DFT results

At the DFT (PBEsol) level, Re2WMoO12 (P4mm) shows an electronic DOS in a window of about ±0.4 eV centered on the Fermi energy of 0.161 states/eV per atom. According to DFT (PBE), Co2Ti2Ba2As4O (I4/mmm) (-1.2% biaxial strain parallel to (001)) has an electronic DOS in a window of about ±0.4 eV centered on the Fermi energy of 0.643 states/eV per atom, a spin polarisation near the Fermi level of 8.05 %, a largest local magnetic moment (spin contribution) of 0.458 μB, an E(ε) − E(0) of 2.893 meV per atom and a mean in-plane stress (negative in compression) of -1.998 GPa. At the rSCAN level, fcc cobalt (remark: doubtful) shows an electronic DOS in a window of about ±0.4 eV centered on the Fermi energy of 2.134 states/eV per atom. According to DFT (PBEsol), simple cubic antimony (Pm-3m starting model) (remark: doubtful) has an electronic DOS in a window of about ±0.4 eV centered on the Fermi energy of 0.494 states/eV per atom. According to r²SCAN+rVV10, ordered PtS0.5Se1.5 (P-1) has an electronic DOS in a window of about ±0.4 eV centered on the Fermi energy of 0.184 states/eV per atom. At the DFT-LDA level, TiMo3Fe8 (P3m1) (-1.5% uniaxial strain along [0001], other dimensions held) shows an electronic DOS in a window of about ±0.4 eV centered on the Fermi energy of 1.342 states/eV per atom, an E(ε) − E(0) of 4.030 meV per atom and an applied uniaxial stress (σ > 0 for tension) of -7.956 GPa. At the DFT (PBE) level, ordered Ge0.75Si1.25C (Pm) (-1.6% biaxial strain parallel to (100)) shows an electronic DOS in a window of about ±0.4 eV centered on the Fermi energy of 0.183 states/eV per atom and a mean in-plane stress (negative in compression) of -3.103 GPa. At the DFT (PBE) level, WHfSTe3 (P-3m1) shows an electronic DOS in a window of about ±0.4 eV centered on the Fermi energy of 0.374 states/eV per atom. According to rSCAN, W4ZnCdO10 (Amm2) has an electronic DOS in a window of about ±0.4 eV centered on the Fermi energy of 0.259 states/eV per atom. According to DFT (PBE), Ta3CN2 (P-6m2) has an electronic DOS in a window of about ±0.4 eV centered on the Fermi energy of 0.362 states/eV per atom. According to DFT (PBEsol), CoVSi (Pnma) (+3.38% shear deformation between [001] and [010]) has an electronic DOS in a window of about ±0.4 eV centered on the Fermi energy of 0.745 states/eV per atom, an E(ε) − E(0) of 5.455 meV per atom and a σ_shear of 4.425 GPa. According to optB88-vdW, WNb3S7Se (P3m1) (-0.5% biaxial strain in the (0001) plane) (remark: doubtful) has an electronic DOS in a window of about ±0.4 eV centered on the Fermi energy of 0.540 states/eV per atom.